{"compound": "As2 Nb1 Si2 Ti1", "space_group": "P4mm, no. 99", "method": "BEEF-vdW", "enthalpy of formation [eV per atom]": -0.58}
{"compound": "Cd2Hg2ZnSe5", "space_group": "Imm2", "method": "PET-OMat-S (machine-learned potential)", "enthalpy of formation [eV per atom]": -0.46}
{"compound": "ordered Mg0.5Hg0.5S", "space_group": "P3m1, no. 156", "method": "GGA-PBEsol", "enthalpy of formation [eV per atom]": -0.81}
{"compound": "Hg1 Mg5 O6", "space_group": "P2/m, no. 10", "method": "r²SCAN", "enthalpy of formation [eV per atom]": -2.48}
{"compound": "Ru3 Si2 W1", "space_group": "P4/mmm, no. 123", "method": "DFT-LDA", "remark": "doubtful: it includes the strain energy of another functional's geometry", "enthalpy of formation [eV per atom]": -0.50}
{"compound": "Au1 Ni2 Y3", "space_group": "P4/mmm, no. 123", "method": "PET-OMat-S (machine-learned potential)", "enthalpy of formation [eV per atom]": -0.55}
{"compound": "HfAgGa", "space_group": "Amm2", "method": "WC", "remark": "doubtful: it includes the strain energy of another functional's geometry", "enthalpy of formation [eV per atom]": -0.30}
{"compound": "As4 Be1 Ge2 Mg1", "space_group": "I-4, no. 82", "method": "PET-OMAD-S (machine-learned potential)", "enthalpy of formation [eV per atom]": -0.16}
{"compound": "ordered Hg0.2Zn0.8S0.2Te0.8", "space_group": "R3m, no. 160", "method": "DFT-LDA", "remark": "doubtful: it includes the strain energy of another functional's geometry", "enthalpy of formation [eV per atom]": -0.36}
{"compound": "H2 Rb2 Se1", "space_group": "C2/c, no. 15", "method": "GGA-PBEsol", "enthalpy of formation [eV per atom]": -0.65}
{"compound": "Mg2 Pt3 Sc2", "space_group": "R-3m, no. 166", "method": "rSCAN", "remark": "doubtful: it includes the strain energy of another functional's geometry", "enthalpy of formation [eV per atom]": -1.08}
{"compound": "ordered Ba0.5Sr0.5CdSi0.75Ge0.25", "space_group": "I4mm, no. 107", "method": "PET-OMAD-S (machine-learned potential)", "enthalpy of formation [eV per atom]": -0.38}
{"compound": "Ni1 Pd1 V1", "space_group": "P-6m2, no. 187", "method": "GGA-PBEsol", "enthalpy of formation [eV per atom]": -0.15}
{"compound": "Cu1 Mg1 Rh1 Y1", "space_group": "F-43m, no. 216", "method": "GGA-PBEsol", "enthalpy of formation [eV per atom]": -0.37}
{"compound": "F2 S2 Sr2 Zn1", "space_group": "P-4m2, no. 115", "method": "SevenNet-l3i5 (machine-learned potential)", "enthalpy of formation [eV per atom]": -2.50}
{"compound": "Al1 Mo1 Ni2", "space_group": "P4/mmm, no. 123", "method": "RPA@r2SCAN", "enthalpy of formation [eV per atom]": -0.26}
{"compound": "ordered YGa0.5Al0.5", "space_group": "P4/mmm, no. 123", "method": "r²SCAN", "enthalpy of formation [eV per atom]": -0.56}
{"compound": "Hf1 Ir2 Sc3", "space_group": "Fmm2, no. 42", "method": "GGA-PBEsol", "enthalpy of formation [eV per atom]": -0.72}
{"compound": "Pb2 Si1", "space_group": "Imma, no. 74", "method": "GGA-PBEsol", "enthalpy of formation [eV per atom]": 0.34}
{"compound": "Ca1 Sn3 Te4", "space_group": "Pm-3m, no. 221", "method": "GGA-PBEsol", "enthalpy of formation [eV per atom]": -0.62}
{"compound": "Y6ZnAg", "space_group": "I4/mmm", "method": "HSE", "enthalpy of formation [eV per atom]": -0.15}
{"compound": "Cu4Ni", "space_group": "C2/m", "method": "DFT-LDA", "enthalpy of formation [eV per atom]": 0.01}
{"compound": "Hg1 Se2 Te4 Zn5", "space_group": "P3m1, no. 156", "method": "PET-OMAD-S (machine-learned potential)", "enthalpy of formation [eV per atom]": -0.41}
{"compound": "Bi1 Cd1 Cl6 Cs1", "space_group": "P312, no. 149", "method": "HSE", "enthalpy of formation [eV per atom]": -1.40}